Calculated properties

When As on Si's site next to Mg on Si's site in 4H-SiC (space group P63mc) (4H polytype, charge +1, spin 1, on the hexagonal site of Si and the quasi-cubic site of Si, about Cs symmetry, nucleus: Si with 4 C at 1.85 to 1.89 Å, 3.77 Å from the atom with the most spin, mean of 2 alike) is calculated with PBEsol on HSE06 geometries (remark: the isotropic part lacks core polarization), the isotropic ²⁹Si hyperfine coupling a is 8.33 MHz and the axial ²⁹Si hyperfine coupling b (A∥ = a + 2b) is -0.97 MHz.